First-principles data

1. substoichiometric polar Pca2_1 Hf0.75Zr0.25O2 with uncompensated oxygen vacancies occupying 6.25% of the O sublattice, 0 GPa, one Hf24Zr8O60 quasirandom supercell, spatially uniform +P to −P switching, tetragonal pathway: r2SCAN+rVV10 (remark: not checked against measurements) energy barrier to polarisation reversal, ΔEb 79.5 meV per formula unit, energy difference between the reversed and initial states at fixed dopant positions 11.3 meV per formula unit
2. ZrO2:(Al,Cl) in the polar Pca2₁ phase, 6.25% cation-site Al and 3.12% anion-site Cl, zero external stress, single Zr30Al2O62Cl2 SQS cell, lowest-lying free (unconstrained) switching path found, 32-f.u. cell: DFT (LDA) (remark: not checked against measurements) energy barrier to polarisation reversal, ΔEb 46.2 meV per formula unit
3. Mg/Nb co-substituted Pca2₁ ZrO2 (Mg on 3.12% of cation sites, Nb on 6.25% of cation sites), zero stress, single Zr29Nb2MgO64 SQS cell, homogeneous polarization switching with polar and spacer layers interchanged: HSE06 on r2SCAN+rVV10 geometries (remark: not checked against measurements; the band's highest image may be no saddle; may be too low, as this method's own top may lie elsewhere; another path to the same state is lower) energy barrier to polarisation reversal, ΔEb 26.8 meV per formula unit
4. polar orthorhombic (Pca21) HfO2 with Y on 6.25% of the cation sites and Ta on 6.25% of the cation sites, (001) film at -2% biaxial strain, one quasi-random Hf28Y2Ta2O64 cell, uniform polarization reversal with the polar and spacer layers swapping roles: DFT (LDA) (remark: not checked against measurements) energy barrier to polarisation reversal, ΔEb 66.9 meV per formula unit, energy difference between the reversed and initial states at fixed dopant positions -1.6 meV per formula unit, c-axis spontaneous polarization, half the polarization change on switching 61.6 μC/cm2
5. Zn/W co-substituted Pca2₁ ZrO2 (Zn on 6.25% of cation sites, W on 6.25% of cation sites), zero external stress, single Zr28Zn2W2O64 SQS cell, lowest-lying free (unconstrained) switching path found, 32-f.u. cell: DFT (LDA) (remark: not checked against measurements) energy barrier to polarisation reversal, ΔEb 15.7 meV per formula unit
6. polar orthorhombic (Pca21) Hf0.5Zr0.5O2 with Al on 3.12% of the cation sites and H on 1.56% of the anion sites, stress-free, one quasi-random Zr16Hf15AlO63H cell, uniform polarization reversal through the tetragonal structure: DFT (PBEsol) (remark: not checked against measurements) energy barrier to polarisation reversal, ΔEb 51.2 meV per formula unit, energy difference between the reversed and initial states at fixed dopant positions 14.0 meV per formula unit, c-axis spontaneous polarization, half the polarization change on switching 52.4 μC/cm2
7. wurtzite Al0.75Sc0.25N:Zr with 6.25% cation-site substitution and 2.08% of cation sites vacant for charge compensation, (0001) thin film, in-plane biaxial strain +2%, one Al32Sc12Zr3N48 quasirandom supercell, homogeneous ferroelectric switching along the path through the planar h-BN-like configuration: r2SCAN+rVV10 (remark: not checked against measurements) energy barrier to polarisation reversal, ΔEb 103.5 meV per formula unit, energy difference between the reversed and initial states at fixed dopant positions 8.3 meV per formula unit, c-axis spontaneous polarization, half the polarization change on switching 87.0 μC/cm2
8. Mg-Ti co-doped wurtzite Al0.67Sc0.33N with 4.17% Mg and 4.17% Ti on the cation sites, zero external stress, single Al28Sc16Ti2Mg2N48 SQS cell, lowest-lying free (unconstrained) switching path found, 48-f.u. cell: HSE06 on r2SCAN+rVV10 geometries (remark: not checked against measurements) energy barrier to polarisation reversal, ΔEb 41.4 meV per formula unit
9. Li-Y co-doped wurtzite ZnO with 4.17% Li and 4.17% Y on the cation sites, zero external stress, single Zn44Li2Y2O48 SQS cell, concerted ferroelectric switching via layered hexagonal geometry: r2SCAN+rVV10 (remark: not checked against measurements) energy barrier to polarisation reversal, ΔEb 86.9 meV per formula unit, energy difference between the reversed and initial states at fixed dopant positions -0.5 meV per formula unit, c-axis spontaneous polarization, half the polarization change on switching 81.5 μC/cm2
10. polar orthorhombic (Pca21) Hf0.5Zr0.5O2 with Al on 6.25% of the cation sites and F on 3.12% of the anion sites, stress-free, one quasi-random Hf15Zr15Al2O62F2 cell, uniform polarization reversal with oxygen crossing the cation planes, through Pbcm: HSE06 on r2SCAN+rVV10 geometries (remark: not checked against measurements) energy barrier to polarisation reversal, ΔEb 170.0 meV per formula unit
11. yttrium-doped HfO2 in the polar Pca2_1 phase, Y on 12.5% of cation sites with compensating V_O on 3.12% of O sites, (111)-oriented film at 0% epitaxial strain, biaxial, one Hf28Y4O62 special quasirandom structure, uniform switching through the Pbcm phase, oxygen ions passing through the cation planes: r2SCAN+rVV10 (remark: not checked against measurements) energy barrier to polarisation reversal, ΔEb 184.2 meV per formula unit, energy difference between the reversed and initial states at fixed dopant positions 21.8 meV per formula unit, c-axis spontaneous polarization, half the polarization change on switching 70.3 μC/cm2, spontaneous polarisation normal to the film surface, Ps,⊥ 40.8 μC/cm2
12. magnesium-doped Hf0.75Zr0.25O2 in the polar Pca2_1 phase, Mg on 6.25% of cation sites with compensating V_O on 3.12% of O sites, 0 GPa, one Hf23Zr7Mg2O62 quasirandom supercell, spatially uniform +P to −P switching, tetragonal pathway: DFT (r2SCAN) (remark: not checked against measurements) energy barrier to polarisation reversal, ΔEb 41.8 meV per formula unit, energy difference between the reversed and initial states at fixed dopant positions 3.3 meV per formula unit, c-axis spontaneous polarization, half the polarization change on switching 45.3 μC/cm2
13. scandium-doped HfO2 in the polar Pca2_1 phase, Sc on 6.25% of cation sites with compensating V_O on 1.56% of O sites, (001)-oriented film at 0% epitaxial strain, biaxial, one Hf30Sc2O63 special quasirandom structure, uniform switching through the t-phase: DFT (PBEsol) (remark: not checked against measurements) energy barrier to polarisation reversal, ΔEb 66.4 meV per formula unit, energy difference between the reversed and initial states at fixed dopant positions 5.4 meV per formula unit, c-axis spontaneous polarization, half the polarization change on switching 50.8 μC/cm2
14. In-Lu co-doped wurtzite AlN with 4.17% In and 4.17% Lu on the cation sites, zero external stress, single Al44In2Lu2N48 SQS cell, concerted ferroelectric switching via layered hexagonal geometry: DFT (LDA) (remark: not checked against measurements) energy barrier to polarisation reversal, ΔEb 200.4 meV per formula unit, energy difference between the reversed and initial states at fixed dopant positions 2.0 meV per formula unit, c-axis spontaneous polarization, half the polarization change on switching 131.7 μC/cm2
15. Mg-Sn co-doped wurtzite AlN with 8.33% Mg and 8.33% Sn on the cation sites, zero external stress, single Al40Mg4Sn4N48 SQS cell, lowest-lying free (unconstrained) switching path found, 48-f.u. cell: DFT (PBEsol) (remark: not checked against measurements) energy barrier to polarisation reversal, ΔEb 84.1 meV per formula unit
16. wurtzite Zn0.67Mg0.33O:Hf with 4.17% cation-site substitution and 4.17% of cation sites vacant for charge compensation, zero external stress, single Zn28Mg16Hf2O48 SQS cell, lowest-lying free (unconstrained) switching path found, 48-f.u. cell: r2SCAN+rVV10 (remark: not checked against measurements) energy barrier to polarisation reversal, ΔEb 13.1 meV per formula unit
17. polar orthorhombic (Pca21) Hf0.5Zr0.5O2 with uncompensated vacancies on 1.56% of the O sites, (001) film at 0% biaxial strain, one quasi-random Hf16Zr16O63 cell, lowest unconstrained path found for polarization reversal in 32 formula units: DFT (r2SCAN) (remark: not checked against measurements; a path that begins at a vacancy wasn't tried) energy barrier to polarisation reversal, ΔEb 36.7 meV per formula unit
18. wurtzite GaN with Gd on 33.3% of the cation sites, (0001) film at -3% biaxial strain, one quasi-random Ga32Gd16N48 cell, uniform polarization reversal through the layered hexagonal structure: DFT (r2SCAN) (remark: not checked against measurements) energy barrier to polarisation reversal, ΔEb 411.8 meV per formula unit, energy difference between the reversed and initial states at fixed dopant positions 5.7 meV per formula unit
19. Hf0.5Zr0.5O2 (polar orthorhombic, Pca2_1) co-doped with Al on 6.25% and Ti on 3.12% of cation sites, with charge-compensating vacancies on 1.56% of the O sublattice, zero stress, single Zr15Hf14Al2TiO63 SQS cell, homogeneous polarization switching with polar and spacer layers interchanged: DFT (PBEsol) (remark: not checked against measurements) energy barrier to polarisation reversal, ΔEb 39.2 meV per formula unit, energy difference between the reversed and initial states at fixed dopant positions 20.7 meV per formula unit, c-axis spontaneous polarization, half the polarization change on switching 43.2 μC/cm2
20. strontium-doped HfO2 in the polar Pca2_1 phase, Sr on 6.25% of cation sites with compensating V_O on 3.12% of O sites, (111)-oriented film at 0% epitaxial strain, biaxial, one Hf30Sr2O62 special quasirandom structure, uniform switching through the Pbcm phase, oxygen ions passing through the cation planes: DFT (LDA) (remark: not checked against measurements) energy barrier to polarisation reversal, ΔEb 145.0 meV per formula unit, energy difference between the reversed and initial states at fixed dopant positions -0.1 meV per formula unit, c-axis spontaneous polarization, half the polarization change on switching 63.0 μC/cm2
21. calcium-doped HfO2 in the polar Pca2_1 phase, Ca on 6.25% of cation sites with compensating V_O on 3.12% of O sites, (111)-oriented film at -2% epitaxial strain, biaxial, one Hf30Ca2O62 special quasirandom structure, uniform switching through the Pbcm phase, oxygen ions passing through the cation planes: DFT (r2SCAN) (remark: not checked against measurements) energy barrier to polarisation reversal, ΔEb 149.8 meV per formula unit, energy difference between the reversed and initial states at fixed dopant positions 1.2 meV per formula unit, c-axis spontaneous polarization, half the polarization change on switching 64.8 μC/cm2
22. Mg/Ta co-substituted Pca2₁ Hf0.5Zr0.5O2 (Mg on 6.25% of cation sites, Ta on 12.5% of cation sites), zero external stress, single Hf13Zr13Ta4Mg2O64 SQS cell, concerted ferroelectric switching by O migration across the cation layers via Pbcm: DFT (r2SCAN) (remark: not checked against measurements) energy barrier to polarisation reversal, ΔEb 165.1 meV per formula unit, energy difference between the reversed and initial states at fixed dopant positions 3.9 meV per formula unit, c-axis spontaneous polarization, half the polarization change on switching 71.3 μC/cm2
23. La/Nb co-substituted Pca2₁ HfO2 (La on 6.25% of cation sites, Nb on 6.25% of cation sites), (001)-oriented film at 0% biaxial strain, single Hf28La2Nb2O64 special quasirandom structure, lowest unconstrained polarization-switching path found for 32 formula units: DFT (LDA) (remark: not checked against measurements) energy barrier to polarisation reversal, ΔEb 39.2 meV per formula unit
24. strontium-doped ZrO2 in the polar Pca2_1 phase, Sr on 6.25% of cation sites with compensating V_O on 3.12% of O sites, (001)-oriented film at +2% epitaxial strain, biaxial, one Zr30Sr2O62 special quasirandom structure, uniform switching through the Pbcm phase, oxygen ions passing through the cation planes: DFT (PBEsol) (remark: not checked against measurements) energy barrier to polarisation reversal, ΔEb 125.8 meV per formula unit, energy difference between the reversed and initial states at fixed dopant positions 0.1 meV per formula unit, c-axis spontaneous polarization, half the polarization change on switching 65.4 μC/cm2